Calculated properties

- m-HfO2(-111) fluorinated to 18.3 F atoms/nm², one impact of a neutral 50 eV Ar atom, incident along the normal, aimed at a point 0.1 Å from the middle of the widest gap between the top atoms, on a line that passes 1.73 Å from F 1.0 Å above the top and 1.85 Å from F 0.3 Å above the top, slab at 0 K, depths below the host's highest atom, negative above it: r2SCAN molecular dynamics (remark: one trajectory, not a mean) projectile's kinetic energy 25.2 fs into the simulation 9.05 eV, projectile's kinetic energy 31.8 fs into the simulation 20.69 eV, projectile's kinetic energy 38.7 fs into the simulation 15.33 eV, projectile's kinetic energy 46.1 fs into the simulation 14.33 eV, projectile's kinetic energy 61.5 fs into the simulation 14.29 eV, projectile's kinetic energy 69.3 fs into the simulation 14.24 eV
- bare W(100) slab, one impact of a neutral 15 eV He atom, θ = 0° from the surface normal, impact parameter b = 1.08 Å (W, top layer) and 1.44 Å (W, depth 1.5 Å), T_slab = 0 K, depth = 0 at the topmost host atom, negative above: r2SCAN molecular dynamics (remark: one trajectory, not a mean) projectile's kinetic energy 0.5 fs into the simulation 14.97 eV, projectile's kinetic energy 2.9 fs into the simulation 14.90 eV, projectile's kinetic energy 5.3 fs into the simulation 14.70 eV, projectile's kinetic energy 7.8 fs into the simulation 13.87 eV, projectile's kinetic energy 10.5 fs into the simulation 9.40 eV, projectile's kinetic energy 13.6 fs into the simulation 10.51 eV
- bare Pt(111) slab, one impact of a neutral 4 eV Xe atom, projectile launched 45° from the normal, aimed to miss one top-layer platinum atom by 1.63 Å and another by 1.95 Å, 0 K substrate, depths taken from the highest host atom, negative above it: r2SCAN molecular dynamics (remark: one trajectory, not a mean) projectile's kinetic energy 1.3 fs into the simulation 4.05 eV, projectile's kinetic energy 27.2 fs into the simulation 4.09 eV, projectile's kinetic energy 53.7 fs into the simulation 4.13 eV, projectile's kinetic energy 80.1 fs into the simulation 4.06 eV, projectile's kinetic energy 107 fs into the simulation 3.72 eV, projectile's kinetic energy 135.9 fs into the simulation 2.89 eV
- Si(100)-(2×1):Cl with one Cl per dimer Si atom, one impact of a neutral 15 eV Ar atom, incident along the normal, aimed at a point 0.1 Å from the middle of the widest gap between the top atoms, on a line that passes 1.90 Å from Si 1.2 Å below the top and 0.15 Å from Si 2.5 Å below the top, slab at 0 K, depths below the host's highest atom, negative above it: r2SCAN molecular dynamics (remark: the total energy wasn't well conserved; one trajectory, not a mean) projectile's kinetic energy 533.4 fs into the simulation 1.33 eV
- graphite(0001) surface, one impact of a neutral 5 eV Ar atom, angle to normal: 60°, impact parameters: 1.62 Å and 0.99 Å (two top-layer C atoms), slab temperature: 0 K, time: at max. force on projectile: r2SCAN molecular dynamics (remark: the total energy wasn't well conserved; one trajectory, not a mean) instantaneous projectile kinetic energy 3.77 eV